DFT results

Ca2Pd3Ge4 (calcium palladium germanide) [Cmce]; r²SCAN; total magnetic moment per atom: 0.00 μB/atom
KBSe2 [C2/c]; r2SCAN+rVV10; total magnetic moment per atom: 0.00 μB/atom